Simulation summary

| Crystal | Space group | Functional | Theoretical band gap [eV] |
|---|---|---|---|
| Co3CuGa4 | Im-3m | HSE | 0.00 |
| Bi4PdO6 | Fd-3m | r²SCAN | 2.23 |